DFT results

Within a collision-limit estimate on ωB97M(2)//PBE0-D3(BJ), the gas-phase reaction Sn(SiH3)Cl3 → SnCl3 + SiH3 (remark: not checked against measurements) is found to have a maximum possible log10 k∞ at 200 °C, k∞ in s⁻¹ of -11.9, a maximum possible log10 k∞ at 300 °C, k∞ in s⁻¹ of -6.6 and a maximum possible log10 k∞ at 400 °C, k∞ in s⁻¹ of -2.8.
Within r2SCAN+rVV10, tetragonal (P4mm) PbTiO$_{3}$(001) sandwiched between short-circuited Ag(001) electrodes (17 cation planes thick, ending in PbO, fcc Ag strained to fit the film, abrupt single-domain model) (remark: not checked against measurements) is found to have a second in-plane principal strain ε$_{2}$ of the electrode lattice-matched to the film (tension positive) of -5.0 % and a maximum principal strain of the electrode matched to the film (tensile positive) of -5.0 %.
Within r2SCAN ΔSCF, an O atom (neighbours Ga at 1.83 Å (which has 4 O), In at 2.14 Å (6 O), Zn at 2.15 Å (4 O), In at 2.59 Å (5 O)) in low-density amorphous structure of InGaZnO$_{4}$ at 5.53 grams per cubic centimetre (defect-free, melt-quenched sample 7) (remark: not checked against measurements; a learned potential made the glass) is found to have a ΔE$_{B}$(O 1s) with respect to the pristine-film O average of 0.13 eV.
the gas-phase reaction CHCCHCCF2 → CHCCHCCF + F was studied in ωB97M(2)//PBE0-D3(BJ) (remark: not checked against measurements), where its 298 K enthalpy of reaction equals 451.9 kJ mol⁻¹.